Simulation summary

[DFT (PBEsol)] CdRb2GeTe4 (No. 121), on the lattice of Cs2CdGeTe4: theoretical minimum direct band gap = 0.871 eV
[v2-sregTM] RhMgCa2O6 (No. 148), on the lattice of Sr2MgRhO6: mean density of states in a window of roughly ±0.2 eV centred on EF = 0.208 states/eV per atom, DOS spin polarization near EF = 8.66 %, largest local magnetic moment (spin contribution) = 1.387 μB
[r2SCAN meta-GGA] V5Ge (No. 65), +0.75% biaxial strain in the (100) plane: distance from V to its farthest first-shell neighbor = 3.170 Å, ε⊥ (normal to the (100) plane) = -0.845 %
[LDA (VWN)] FeMn (Pm-3m) (remark: doubtful: it includes the strain energy of another functional's geometry): ΔE relative to Pmma = 379.2 meV per atom